First-principles data

HfZrO4 (Cmmm), Y on Hf's site
functional: DFT-HSE06
yttrium displacement from the lattice site in the +1 charge state: 0.07 Å